* the product complex of the gas-phase ligand exchange WOF4 + AlH3 → WH(O)F3 + AlH2F, singlet: ωB97X-V length of the additional F-Al bond between the two reactants 1.88 Å, Mayer bond index of the additional F–Al bond joining the two reactants 0.49, Hirshfeld charge of the first reactant fragment -0.08 e